r2SCAN with HSE06 band edges gives a Pt substitutional on Ta in Aurivillius-phase SrBi₂Ta₂O₉ (space group Cmc2₁, No. 36) (each chemical potential set to the energy per atom of the pure element) (remark: not checked against measurements) a defect formation energy at mid-gap of 9.51 eV and a ground-state defect charge for E_F − E_V = E_g/2 of -1 e.
HSE06 predicts that an O vacancy near the interface of HfO₂/SiO₂ on Si(001) (2.3 Å into a-SiO₂ from interface 3, where SiO₂ meets HfO₂ (second interface), site with 2 bonds to Si) (remark: one site in one model; includes a wider rearrangement of the stack; not converged with the cell's size; this method missed its lab check) has a U_eff = E(q+1) + E(q−1) − 2E(q) at q = +1 of -2.10 eV.
r2SCAN-D4/SMD//B3LYP-D4 with no outer waters predicts that the aqueous conversion of [Sc(C2H7O7P2)(H2O)6]²⁺ (square antiprismatic, singlet, ligand bound by 2 phosphoryl O, protonated at alcohol O and phosphoryl O ×3) to [Sc(C2H7O7P2)(H2O)7]²⁺ (square antiprismatic, singlet, ligand bound by 1 phosphoryl O, protonated at alcohol O and phosphoryl O ×3) (balanced by liquid water; ligand, in any protonation state: 1-hydroxyethane-1,1-diphosphonate) (remark: not checked against measurements) has a standard free energy change ΔG° at 25 °C of 15.6 kJ/mol.
r2SCAN+rVV10 gives the ligand transfer F* + AlCl3 → Cl* + AlFCl2, which hands Cl to a top Hf atom (originally bonded to 6 F) on (100) facet of HfF₄ (cell area 1.52 nm²) (remark: this method missed its lab check on barriers) an activation energy from the adsorbed state of 0.33 eV, a transition-state energy relative to the separated reactants of -1.47 eV and a reverse activation barrier relative to the adsorbed products of 0.56 eV.